vitreous TiSi2O6, one CH4 molecule, at one cell's bottleneck, in a ring of 1 Ti, 5 Si and 6 O atoms, centred 1.81 Å from the nearest atom of the undisturbed glass, closest contact H to O 2.07 Å by r²SCAN+rVV10 (remark: a learned potential made the glass) → jump length across the barrier 6.3 angstrom, maximum net displacement of a glass atom in the jump over the barrier 0.6 angstrom, activation energy for that single hop out of the shallower well (coarser computational settings) 2.15 eV, migration energy E_m for that individual jump from its deeper side, computed with coarser settings 2.18 eV
vitreous GeO2, one triplet O2 molecule, at one cell's bottleneck, in a ring of 7 Ge and 7 O atoms, centred 2.33 Å from the nearest atom of the undisturbed glass, closest contact O to O 2.65 Å by r²SCAN+rVV10 (remark: a learned potential made the glass; the search can miss sites where the gas takes an electron or reacts) → jump length across the barrier 5.5 angstrom, maximum net displacement of a glass atom in the jump over the barrier 0.2 angstrom, activation energy for that single hop out of the shallower well (coarser computational settings) 0.42 eV, migration energy E_m for that individual jump from its deeper side, computed with coarser settings 0.48 eV